DFT results

## ZrNbAl₄ (No. 216)
PET-OMat-S (machine-learned potential) results
longitudinal speed of sound in a polycrystal: 7.001 km/s
transverse speed of sound in a polycrystal: 4.246 km/s
elastic Debye temperature: 544.8 K

## CaAl₂B₂O₇ (No. 155), at 2 GPa
hybrid DFT (HSE06) results
calculated band gap: 6.6 eV

## Pt2Ge3SeTe4 (Imm2)
DFT (r2SCAN) results
energy of formation: -0.1 eV per atom

## YSc5AlN7 (R3m), -1% uniaxial strain along [1-100]
DFT (r2SCAN) results
lowest optical phonon at the zone centre (negative if imaginary): 86.88 cm⁻¹